## PF$_{3}$-precovered Rh(111) (3.0 PF$_{3}$ per nm²) with adsorbed NO, 1.01 nm² cell
r2SCAN+rVV10//rev-vdW-DF2 results
remark: the same calculation in rev-vdW-DF2 missed its lab check on clean surfaces; the slab's lower magnetic state isn't used
adsorption energy (negative if bound): -2.75 eV
change in adsorption energy from the clean surface (positive if weaker): 0.01 eV

## CH3 adsorbed on Ir(211) precovered with 1.8 CH2CHCH2 per nm², 1.09 nm² cell
r2SCAN+rVV10//rev-vdW-DF2 results
remark: the same calculation in rev-vdW-DF2 missed its lab check on clean surfaces
adsorption energy (negative if bound): -2.56 eV
change in adsorption energy from the clean surface (positive if weaker): 0.17 eV